Task: estimate the rev-vdW-DF2 result for a substitutional silver impurity at the nickel site in VNiP (P-62m) (1 in every 9 substituted) (remark: doubtful: the average over energy may be far from the value at the Fermi level itself, and can even change the other way).
Answer: density of states within about 0.4 eV of the Fermi level 0.938 states/eV per atom

Q: What does r²SCAN give for a substitutional hafnium impurity at the niobium site in A15 Nb3Pt (1 in every 24 substituted)?
A: The substitution energy is -0.41 eV.

Q: What does HSE06 give for the (001) facet of WIrCo2 (Cmcm) (8.3 Å thin film)?
A: The net moment is 0.69 μB/atom.

Task: estimate the GGA-PBEsol result for MgCd3HgTe5 (Cm).
Answer: transverse speed of sound in a polycrystal 1.520 km/s and elastic Debye temperature 156.8 K